PET-MAD (a learned potential) run on S-segregated Σ13(510) molybdenum grain boundary (interstitial position 1) finished: average segregation energy per defect = -2.86 eV, grain boundary excess volume = 0.469 Å
LDA (Quantum ESPRESSO, on a learned potential's structure) run on Σ5(210) copper grain boundary with sulfur segregated to interstitial site 1 in a 2-fold supercell finished: average segregation energy per defect = -0.934 eV
PET-MAD (a learned potential) run on Mo Σ17(334) GB with a tight-site vacancy finished: average segregation energy per defect = -2.64 eV, boundary energy γ = 1.80 J/m², grain boundary excess volume = 0.146 Å
DFT (r2SCAN) run on Σ7 twist (111) grain boundary in Cu with its roomy atom taken out, in a 2-fold cell finished: average segregation energy per defect = -0.553 eV, boundary energy γ = 0.537 J/m², grain boundary excess volume = 0.206 Å, specific grain boundary resistance = 0.1321 fΩ m²
PET-MAD (a learned potential, grain ang: 16, relaxed ang: 12) run on Σ3(112) GB in W with Si segregated to the large-volume substitutional site finished: average segregation energy per defect = -0.672 eV, grain boundary excess volume = 1.10 Å
DFT (r2SCAN) run on Cu Σ3(111) grain boundary with O at interstitial site 3 (3-fold supercell) finished: average segregation energy per defect = -0.228 eV, boundary energy γ = -0.19 J/m², grain boundary excess volume = 0.589 Å, specific grain boundary resistance = 1.906 fΩ m²
DFT (r2SCAN) run on Σ27(115) boundary of Rh co-doped with H (interstitial site 2) and P (small-volume substitutional site) finished: average segregation energy per defect = -0.447 eV, grain boundary excess volume = 1.09 Å
PET-MAD (a learned potential) run on Σ3 twist (110) grain boundary in W with F in hole 1 and S for its roomy atom finished: average segregation energy per defect = -2.53 eV, grain boundary excess volume = 1.10 Å
PET-MAD (a learned potential) run on 2-fold supercell of the (10-12) grain boundary in ruthenium with oxygen atoms in interstices 2 and 3 finished: average segregation energy per defect = -0.882 eV, boundary energy γ = -0.0842 J/m², grain boundary excess volume = 0.546 Å
PET-MAD (a learned potential) run on Ru (20-23) GB + S interstitial (site #1) finished: average segregation energy per defect = -1.59 eV, boundary energy γ = 0.678 J/m², grain boundary excess volume = 0.489 Å
PET-MAD (a learned potential) run on a Σ17(410) grain boundary in Mo, second form, with C in hole 3 and its tight atom taken out finished: average segregation energy per defect = -2.21 eV, boundary energy γ = 1.38 J/m², grain boundary excess volume = 0.334 Å
PET-MAD (a learned potential, grain ang: 20, relaxed ang: 14) run on a (10-12) grain boundary in Ru with its tight atom taken out, in a 3-fold cell finished: average segregation energy per defect = -0.909 eV, boundary energy γ = 1.16 J/m², grain boundary excess volume = 0.185 Å
PET-MAD (a learned potential, grain ang: 20, relaxed ang: 14) run on a Σ13(510) grain boundary in Mo with S in hole 1 and O in hole 2 finished: average segregation energy per defect = -2.60 eV, boundary energy γ = -1.62 J/m², grain boundary excess volume = 0.688 Å
DFT (r2SCAN) run on C-segregated Σ13(510) copper grain boundary (interstitial position 2) finished: average segregation energy per defect = -0.768 eV, grain boundary excess volume = 0.404 Å, specific grain boundary resistance = 0.4034 fΩ m²
PET-MAD (a learned potential) run on F-doped Rh Σ11(113) GB (interstitial site 1 plus loose substitutional site) finished: average segregation energy per defect = -2.03 eV, boundary energy γ = -5.00 J/m², grain boundary excess volume = 1.89 Å
PET-OMATPES (a learned potential) run on Σ5(210) Co grain boundary with B at interstitial sites 1 and 2 finished: average segregation energy per defect = -1.68 eV, boundary energy γ = -2.40 J/m², grain boundary excess volume = 0.715 Å